Ca₂Ga₄Pd₃Sn (P-4m2), 119Sn Mössbauer parameters; r²SCAN; Sn Mössbauer isomer shift with respect to CaSnO₃ or SnO₂ 1.79 mm/s; Sn Mössbauer ΔE_Q 0.57 mm/s; principal EFG component V_zz at the Sn site -6.84 ×10²¹ V/m²; asymmetry parameter of the electric field gradient at Sn 0.00
β-SnSe (Cmcm), 119Sn Mössbauer spectrum; r2SCAN+rVV10; Sn Mössbauer isomer shift with respect to CaSnO₃ or SnO₂ 3.43 mm/s; Sn Mössbauer ΔE_Q 1.15 mm/s; principal EFG component V_zz at the Sn site -13.8 ×10²¹ V/m²; asymmetry parameter of the electric field gradient at Sn 0.08
Sr2PtSn6 (P-3m1), 119Sn Mössbauer spectrum; r²SCAN; Sn Mössbauer isomer shift with respect to CaSnO₃ or SnO₂ 2.30 mm/s; Sn Mössbauer ΔE_Q 0.79 mm/s; principal EFG component V_zz at the Sn site -8.99 ×10²¹ V/m²; asymmetry parameter of the electric field gradient at Sn 0.62
Pt₄Sn (I4/m), 119Sn Mössbauer parameters; r²SCAN; Sn Mössbauer isomer shift with respect to CaSnO₃ or SnO₂ 1.06 mm/s; Sn Mössbauer ΔE_Q -0.13 mm/s; principal EFG component V_zz at the Sn site 1.55 ×10²¹ V/m²; asymmetry parameter of the electric field gradient at Sn 0.00
Au₂SnSr₃ (P4/mmm), 119Sn Mössbauer parameters; r²SCAN; Sn Mössbauer isomer shift with respect to CaSnO₃ or SnO₂ 2.25 mm/s; Sn Mössbauer ΔE_Q 1.50 mm/s; principal EFG component V_zz at the Sn site -18.1 ×10²¹ V/m²; asymmetry parameter of the electric field gradient at Sn 0.00
Au₃Sn₂ (Fdd2), 119Sn Mössbauer parameters; r²SCAN; Sn Mössbauer isomer shift with respect to CaSnO₃ or SnO₂ 2.68 mm/s; Sn Mössbauer ΔE_Q 0.25 mm/s; principal EFG component V_zz at the Sn site -2.66 ×10²¹ V/m²; asymmetry parameter of the electric field gradient at Sn 0.86
BaSe₄SnSr₂ (Imma), 119Sn Mössbauer parameters; r2SCAN+rVV10; Sn Mössbauer isomer shift with respect to CaSnO₃ or SnO₂ 3.98 mm/s; Sn Mössbauer ΔE_Q 0.04 mm/s; principal EFG component V_zz at the Sn site -0.44 ×10²¹ V/m²; asymmetry parameter of the electric field gradient at Sn 0.57
In₂Pd₈Sn (Immm), 119Sn Mössbauer parameters; r²SCAN; Sn Mössbauer isomer shift with respect to CaSnO₃ or SnO₂ 1.51 mm/s; Sn Mössbauer ΔE_Q -0.60 mm/s; principal EFG component V_zz at the Sn site 6.85 ×10²¹ V/m²; asymmetry parameter of the electric field gradient at Sn 0.59
AsSnY₂ (R-3m), 119Sn Mössbauer parameters; r2SCAN+rVV10; Sn Mössbauer isomer shift with respect to CaSnO₃ or SnO₂ 2.12 mm/s; Sn Mössbauer ΔE_Q 2.22 mm/s; principal EFG component V_zz at the Sn site -26.8 ×10²¹ V/m²; asymmetry parameter of the electric field gradient at Sn 0.00
α-Hg₃K₂S₈Sn₂, 119Sn Mössbauer parameters; r2SCAN+rVV10; Sn Mössbauer isomer shift with respect to CaSnO₃ or SnO₂ 1.33 mm/s; Sn Mössbauer ΔE_Q 0.49 mm/s; principal EFG component V_zz at the Sn site -5.32 ×10²¹ V/m²; asymmetry parameter of the electric field gradient at Sn 0.87
La2YCoSn (P4/mmm), 119Sn Mössbauer spectrum; r²SCAN; Sn Mössbauer isomer shift with respect to CaSnO₃ or SnO₂ 1.78 mm/s; Sn Mössbauer ΔE_Q -0.08 mm/s; principal EFG component V_zz at the Sn site 0.96 ×10²¹ V/m²; asymmetry parameter of the electric field gradient at Sn 0.00
FeO₆Sc₂Sn (P1), 119Sn Mössbauer parameters; r²SCAN; Sn Mössbauer isomer shift with respect to CaSnO₃ or SnO₂ 0.23 mm/s; Sn Mössbauer ΔE_Q -0.30 mm/s; principal EFG component V_zz at the Sn site 3.46 ×10²¹ V/m²; asymmetry parameter of the electric field gradient at Sn 0.44